Simulation summary

Within r²SCAN, IrNb₈ (space group I4/mmm) is found to have a mean net atomic charge of Nb from Bader analysis of 0.22 e and a mean net atomic charge of Ir from Bader analysis of -1.74 e.